Calculated properties

[HSEsol] α-aluminum(III) oxide (No. 167), C–vacancy defect pair (C_Al–V_Al), energetically preferred configuration in each charge state (remark: not checked against measurements): relaxation volume for q = -2, EF at the VBM = 5.4 Å^3, relaxation volume for q = -2, EF at the CBM = -10.4 Å^3, rate of change of the formation energy with equibiaxial tensile strain in (001), charge -2, Fermi level at the top of the valence band = -168 meV/%, dE_f/dε (uniaxial stress ∥ [100], tensile ε > 0, q = -2, EF = E_VBM) = -59 meV/%
[r2SCAN] niobium subnitride (Nb₂N) (No. 162), Oᵢ diffusion, highest TS for 2D diffusion in the (001) plane, O coordination: 4 Nb (remark: rough, from a coarse k-mesh): defect relaxation volume = 6.5 Å^3
[HSE06] rutile SnO2 (P42/mnm), N on O's site next to Zn on Sn's site, in its lowest form at each charge (remark: not checked against measurements): relaxation volume for q = +3, EF at the VBM = 8.6 Å^3, relaxation volume for q = +3, EF at the CBM = 35.0 Å^3, rate of change of the formation energy with equibiaxial tensile strain in (001), charge +3, Fermi level at the top of the valence band = -141 meV/%, dE_f/dε for uniaxial stress ∥ [100] (ε > 0 in tension, q = +3, EF = E_VBM, min. over orientations) = -47 meV/%, maximum strain derivative of the defect formation energy over orientations, uniaxial tension along [100], charge state +3, Fermi level at the VBM = -11 meV/%
[DD-r²SCAN] m-zirconium(IV) oxide, C–Y defect pair (C_O–Y_Zr), energetically preferred configuration in each charge state (remark: not checked against measurements): relaxation volume for q = +3, EF at the VBM = 15.2 Å^3, relaxation volume for q = +3, EF at the CBM = 16.1 Å^3, rate of change of the formation energy with equibiaxial tensile strain in (001), charge +3, Fermi level at the top of the valence band = -74 meV/%, dE_f/dε (uniaxial stress ∥ [100], tensile ε > 0, q = +3, EF = E_VBM) = -81 meV/%
[HSE06] wurtzite gallium mononitride, Ca–Ca defect pair (Ca_Ga–Ca_Ga), energetically preferred configuration in each charge state (remark: the pair may not be bound; not checked against measurements): relaxation volume for q = -2, EF at the VBM = 22.7 Å^3, relaxation volume for q = -2, EF at the CBM = 10.5 Å^3, rate of change of the formation energy with equibiaxial tensile strain in (001), charge -2, Fermi level at the top of the valence band = -482 meV/%, dE_f/dε for uniaxial stress ∥ [100] (ε > 0 in tension, q = -2, EF = E_VBM, min. over orientations) = -166 meV/%, maximum strain derivative of the defect formation energy over orientations, uniaxial tension along [100], charge state -2, Fermi level at the VBM = -163 meV/%
[DD-r²SCAN] diamond cubic Si (Fd-3m), Sn on Si's site next to Zn on Si's site, in its lowest form at each charge (remark: the spin is unsure): relaxation volume of the defect with charge 0 = 12.2 Å^3, strain derivative of the formation energy in charge state 0 under tensile biaxial strain in the (001) plane = -95 meV/%, minimum ∂E_form/∂ε over orientations, uniaxial tension along [110] with lateral relaxation, charge state 0 = -102 meV/%, highest slope of formation energy vs. tensile strain among defect orientations, uniaxial stress along [110], charge 0 = 13 meV/%
[r2SCAN] rutile germanium(IV) oxide, Rh-for-Ge substitution (Rh_Ge), energetically preferred configuration in each charge state (remark: not checked against measurements): relaxation volume for q = -1, EF at the VBM = 5.6 Å^3, relaxation volume for q = -1, EF at the CBM = -2.6 Å^3, rate of change of the formation energy with equibiaxial tensile strain in (001), charge -1, Fermi level at the top of the valence band = -70 meV/%, dE_f/dε (uniaxial stress ∥ [100], tensile ε > 0, q = -1, EF = E_VBM) = -19 meV/%
[HSE06] wurtzite zinc monoxide (No. 186), N–Zn defect pair (N_O–Znᵢ), energetically preferred configuration in each charge state (remark: not checked against measurements): relaxation volume for q = +1, EF at the VBM = 13.6 Å^3, relaxation volume for q = +1, EF at the CBM = 16.2 Å^3, rate of change of the formation energy with equibiaxial tensile strain in (001), charge +1, Fermi level at the top of the valence band = -125 meV/%, dE_f/dε for uniaxial stress ∥ [100] (ε > 0 in tension, q = +1, EF = E_VBM, min. over orientations) = -58 meV/%, maximum strain derivative of the defect formation energy over orientations, uniaxial tension along [100], charge state +1, Fermi level at the VBM = -18 meV/%